DFT results

Calculations on interstitial N in the subsurface of Si-terminated ZrSi₂(021) (axes c < a < b, the most weakly bound atom of an adsorbed layer of 4.9 N atoms/nm² (3 per cell), with the others left on the surface, most stable site up to 2.58 Å deep) with rev-vdW-DF2 yield a height of the nitrogen atom over the uppermost atoms of the pristine surface of -1.19 Å, a N–Si NN distance of 1.81 Å, a N–Zr NN distance of 2.16 Å, a d(N–N) to the nearest other atom of the adlayer of 4.11 Å and a N Bader charge of -2.02 e.